Calculated properties

Q: What does r2SCAN+rVV10 give for amorphous 63La₂O₃·37Nb₂O₅ (remark: a learned potential made the glass)?
A: The density is 5.75 g/cc.

Q: What does r2SCAN+rVV10 give for amorphous Zn56Si24Sn20 oxide (remark: a learned potential made the glass)?
A: The density is 4.973 g/cc, the modulus of elasticity is 91.343 GPa, the average number of nearest neighbors per cation is 4.512, the average bond length is 1.933 Å and the formation energy per atom is -2.021 eV/atom.

Task: estimate the r2SCAN+rVV10 result for a-(In₂O₃)₀.₈₃₅(SnO₂)₀.₁₆₅ (remark: a learned potential made the glass).
Answer: density 6.89 g/cc

Q: What does DFT-r2SCAN give for Co₇₉B₁₁C₁₀ amorphous alloy (remark: a learned potential made the glass)?
A: The density is 8.377 g/cc, the average coordination number is 11.72, the average bond length is 2.391 Å and the formation energy per atom is 0.159 eV/atom.

Q: What does r2SCAN+rVV10 give for amorphous Si26As14Te48S12 (remark: a learned potential made the glass)?
A: The density is 4.10 g/cc.

Q: What does r2SCAN+rVV10 give for a-Ge₃₃Sb₁₉Te₄₈ (remark: a learned potential made the glass)?
A: The density is 5.689 g/cc, the modulus of elasticity is 28.514 GPa, the average coordination number is 2.933, the average bond length is 2.769 Å and the formation energy per atom is 0.058 eV/atom.

Q: What does r2SCAN+rVV10 give for a-As₄₉Te₅₁ (remark: a learned potential made the glass)?
A: The density is 5.361 g/cc, the modulus of elasticity is 19.660 GPa, the average coordination number is 2.570, the average bond length is 2.638 Å and the formation energy per atom is 0.122 eV/atom.

Q: What does r2SCAN+rVV10 give for a-Al₀.₄Si₀.₄Ca₀.₂O₁.₀₁₁N₀.₃₉₃ (remark: a learned potential made the glass)?
A: The density is 2.87 g/cc.

Task: estimate the r2SCAN+rVV10 result for amorphous 80.2In₂O₃·19.8SiO₂ (remark: a learned potential made the glass).
Answer: density 6.40 g/cc

Task: estimate the r2SCAN+rVV10 result for a-Ge₁₀Sb₂₁Te₅₉Se₁₀ (remark: a learned potential made the glass).
Answer: density 5.618 g/cc, modulus of elasticity 19.896 GPa, average coordination number 2.630, average bond length 2.783 Å and formation energy per atom 0.000 eV/atom

Q: What does DFT-r2SCAN give for Co₇₂Hf₁₃Fe₈Zr₇ amorphous alloy (remark: a learned potential made the glass)?
A: The density is 9.761 g/cc, the average coordination number is 12.465, the average bond length is 2.644 Å and the formation energy per atom is -0.047 eV/atom.

Q: What does r2SCAN+rVV10 give for a-Ge₈Si₂₁Te₅₂Se₁₉ (remark: a learned potential made the glass)?
A: The density is 4.545 g/cc, the modulus of elasticity is 17.164 GPa, the average coordination number is 2.610, the average bond length is 2.526 Å and the formation energy per atom is -0.076 eV/atom.